Calculated properties

rhombohedral CuFeZr2O6 in R3, #146 by HSE06 -> largest spin moment on one atom 4.077 μB